First-principles data

When P at the N position in c-boron nitride (neutral) is calculated with r2SCAN, the distance from P to B (the 4 nearest B) is 1.77 Å and the stretching force constant between P and B (the 4 nearest B) is 24.7 eV/Å².